DFT-LDA gives BaCo2Si in P6_3/mmc, hexagonal (-1.2% isotropic strain within the (0001) plane) (remark: doubtful) an average volume per atom of 18.4 A^3/atom.